HSE06-D3(BJ)//r²SCAN+rVV10 predicts that HfCl4 adsorbed on a full inhibitor layer of 1,3-dimethylimidazol-2-ylidene (bound by IMe + H* → C5H9N2*; 0.8 per nm²) on amorphous HfO$_2$ surface bearing 6.7 OH groups per nm² (1.19 nm² cell) (remark: not checked against measurements; one patch of a glass that a learned potential made) has a molecular adsorption energy (negative if bound) of -3.48 eV.